Computed values

optB88-vdW run on rhombohedral Sc3Ge2 (R-3, No. 148), substitutional Ti on the Sc site (13-fold site), 1/18 substitution (remark: doubtful: it includes the strain energy of another functional's geometry) finished: substitutional energy = 0.62 eV